[r²SCAN] bare p(2×2) buckled-dimer (100) surface of silicon modified by adding 13.5 fluorine atoms per square nanometer, recoil ejection of SiF3 from the surface, whole SiF₃ group kicked along the outward surface normal, 1 Si–Si bond to the surface, group's Si atom 1.24 Å below the topmost atom, 1.18 nm² cell, 0 K (remark: this method missed its lab check on differences between elements' cohesive energies): energy to remove a neutral SiF₃ fragment to infinity without any relaxation = 3.08 eV